First-principles data

crystal & system & method & remark & B$_{H}$ [GPa] & VRH shear modulus [GPa] \\
\hline
polar orthorhombic (Pca21) ZrO2 with Sc on 6.25% of the cation sites and V on 6.25% of the cation sites & stress-free, one quasi-random Zr28Sc2V2O64 cell & PBEsol & not checked against measurements & 166 & 81 \\